First-principles data

one F atom on a suspended h-BN monolayer with a V_B whose 3 rim atoms are O-substituted, at the transition state for passing through / r2SCAN+rVV10 (remark: bonds of the sheet break open) / highest harmonic vibrational frequency of the guest (sheet fixed) 751 cm-1 / 2nd highest harmonic wavenumber of the guest with the sheet frozen 305 cm-1 / 3rd highest harmonic wavenumber of the guest with the sheet frozen 202 cm-1
Al(iPr-amd)(C2H5) adsorbed on Al/Cu-terminated θ-CuAl2(101), iPr-amd: N,N'-diisopropylacetamidinate / r2SCAN+rVV10//rev-vdW-DF2 (remark: the same calculation in rev-vdW-DF2 missed its lab check) / energy of formation from Al(s), CH4(g), NH3(g) and H2(g) 6.40 eV
ordered Hf0.5Zr0.5O2 (space group Pc), yttrium-on-zirconium substitution adjacent to the oxygen vacancy (Y_{Zr}–V_{O}), polar orthorhombic phase, Hf and Zr in alternate (001) planes, charge 0, spin 1/2, on the O site with 1 Hf and 2 Zr at a mean 2.11 Å, about C1 symmetry, nucleus: Y with 7 O at 2.20 to 3.00 Å, part of the defect, 3.82 Å from the atom with the most spin / r2SCAN on HSE06 geometries / atomic spin population (Voronoi partitioning) 0.197 electrons
TiC (space group Fm-3m), F migration by the interstitial mechanism, at rest F takes a site of C and pushes that atom out, under 1 bar of F2, as if the solution stayed dilute and no compound formed / PBEsol + harmonic transition-state theory on rescaled r2SCAN geometries and vibrations (remark: not checked against measurements; one saddle of the network is mostly a move of host atoms, with an assumed prefactor; a lower path may have been missed; beyond the dilute limit, so only a formal value) / log₁₀ of the permeability Φ (atoms m⁻¹ s⁻¹) at 100 °C -28.9 / log₁₀ of the permeability Φ (atoms m⁻¹ s⁻¹) at 400 °C -7.3 / log₁₀ of the permeability Φ (atoms m⁻¹ s⁻¹) at 800 °C 2.7
amorphous In-Zn oxide (In:Zn = 1:5), Zn atom (bonded to 4 O; 3.96 Å from the defect) at an O vacancy (charge 0; the missing O was bonded to 4 Zn; nearest metals Zn at 1.7 Å, Zn at 1.7 Å, Zn at 1.8 Å, Zn at 2.4 Å and Zn at 3.2 Å) / r²SCAN (remark: such values missed their lab check; a learned potential made the glass) / C_Q(⁶⁷Zn) 11.9 MHz / quadrupolar asymmetry parameter ηQ 0.38
hydroxylated (0001) surface of α-Al2O3 with a bridging OH density of 15.3 nm⁻², C atom (in C5O5W; bonded to O and W; C-O 1.15 Å, C-W 1.96 Å) of the adsorbed product of the step W(CO)6 → W(CO)5* + CO, coverage 0.73 per nm² / r2SCAN ΔSCF on r2SCAN+rVV10 geometries (remark: its lab check passed, but had no case like this; the product may have lower forms) / C 1s binding energy (referenced to the vacuum level of the adsorbate-free surface, calibrated to one measured line) 290.71 eV
rutile tin dioxide (space group P42/mnm), indium-on-tin substitution (In_{Sn}), net spin 2 μB at charge +1 and 1 μB at charge 0 / DD-r2SCAN (remark: from an extrapolated curve; such values missed their lab check) / lattice relaxation energy in charge state +1, starting from the relaxed structure of charge state 0 1.26 eV / SHR in charge state +1, from the geometry of charge state 0 42
GaN (gallium nitride), lithium-on-gallium substitution adjacent to a scandium-on-gallium substitution (Li_{Ga}–Sc_{Ga}), charge -1, spin 1/2, about C1 symmetry, nucleus: Ga with 4 N at 1.93 to 1.95 Å, 1.94 Å from the atom with the most spin, the lower in isotropic coupling's size of 2 such / DD-PBE0 on HSE06 geometries (remark: the isotropic part lacks core polarization) / Fermi contact term for ⁶⁹Ga -95.1 MHz / dipolar hyperfine coupling T(⁶⁹Ga) (A∥ = A_iso + 2T) -0.78 MHz
bare Al(111) surface, ordered monolayer of the thiol C4H10S (R-SH → RS* + ½ H2, R = butyl), 4.84 molecules per nm², 1 per cell / rev-vdW-DF2 (remark: not checked against measurements; a thicker slab binds a little more weakly) / reaction energy per molecule relative to the uncoated surface and gas-phase molecules (negative = favorable) -1.42 eV / area-normalized reaction energy with respect to the uncoated substrate and the vapor (negative values favorable) -6.9 eV/nm²
amorphous phase of In-Ga-Zn-O with 5:1:6 cation stoichiometry, In atom (bonded to 5 O; 3.31 Å from the defect) at an O vacancy holding two H (charge 0; as two H on metals; the missing O was bonded to 1 In and 2 Zn; nearest metals Zn at 1.9 Å, In at 2.1 Å, Zn at 2.1 Å, Zn at 2.8 Å and Zn at 3.0 Å) / r²SCAN (remark: such values missed their lab check, which had only other elements; a learned potential made the glass; includes a lasting rearrangement of the glass) / ¹¹⁵In nuclear quadrupole coupling constant (C_Q) 102 MHz / quadrupolar asymmetry parameter ηQ 0.82
clean Rh(111) surface, band of the Mo-F stretch of F bonded to Mo (one mode per cell) at the reacting site after the step MoF6 → MoF5* + F*, 1.0 nm² cell / r2SCAN+rVV10 (remark: the product may have lower forms) / average length of the bonds undergoing the stretching vibration 1.838 Å / longitudinal Cartesian force constant between the bonded atoms 26.0 eV/Å²
fluorinated m-HfO2(-111) slab with 18.3 F atoms per nm² of surface, surface Hf atom (bonded to 4 O and 4 F; 2.4 Å below the adsorbate-free surface's top heavy atom) beside reacted AlHMe2 (split into CH3Al (on F) and CH4 (with no bond to the surface)), coverage 0.76 per nm² / HSE06 ΔSCF on r2SCAN+rVV10 geometries (remark: its lab check passed, but had no case like this; the surface is metastable, as it has a lower form; its calibration, in a metal, may not carry over; other products may be lower; less sure, as electrons probably drifted into a level that the hole pulls down; less sure for a transition metal in a compound) / Hf 4f7/2 binding energy (referenced to the vacuum level of the adsorbate-free surface, calibrated to one measured line) 22.89 eV
clean (10-10) surface of β-Si3N4, C atom (bonded to 3 H and C) of intact adsorbed acetic acid, coverage 0.76 per nm² / HSE06 ΔSCF on r2SCAN+rVV10 geometries (remark: its lab check passed, but had no case like this; at best metastable, as a reacted form is lower; a bond of the surface opens) / C 1s binding energy (referenced to the vacuum level of the adsorbate-free surface, calibrated to one measured line) 289.95 eV
HNMe2 adsorbed on bare tetragonal SrTiO3(001), SrO-ended, coverage 0.83 per nm², intact / r2SCAN+rVV10 (remark: the real surface's reconstruction is left out) / energy of adsorption, negative when adsorption is favorable -0.86 eV
amorphous Si2N2O with 1.7 × 10¹⁴ NH2/cm², 3.4 × 10¹⁴ OH/cm² and 3.4 × 10¹⁴ NH/cm², etch step (*N)(*O)2SiF + HF(g) + HF(g) → (*N)(*O)SiF2 + *OH + HF(g) (HF breaking the Si-O back bond, with a second HF as the proton's relay), at the Si that starts bonded to F at 1.59, O at 1.62, O at 1.62 and N at 1.70 Å, whose 1.62 Å bond breaks, 1.18 nm² cell / r2SCAN+rVV10 (remark: its edge-sharing tetrahedra may be unusually reactive; one patch of a glass that a learned potential made; one site of one small amorphous model; the surface is metastable, as it has a lower form) / ZPE contribution to the overall reaction energy (reactants and products both separated) 0.10 eV
amorphous Ga-Zn oxide (Ga:Zn = 1:1), O atom (bonded to 2 Ga and 1 Zn; 2.69 Å from the defect) at interstitial H (charge -1; as H on metal; nearest metals Zn at 1.7 Å, Ga at 1.8 Å, Zn at 3.1 Å, Zn at 3.2 Å and Ga at 3.2 Å) / r²SCAN (remark: not checked against measurements; a learned potential made the glass; usually not the lowest form at this charge; without the cell's charged background, about 0.2 eV higher per unit of positive charge; with the core hole its sign may differ) / O 1s BE shift (initial state only) vs. mean O BE of the defect-free film -0.80 eV / ΔEB(O 1s, initial state) with respect to the same site in the defect-free cell -0.26 eV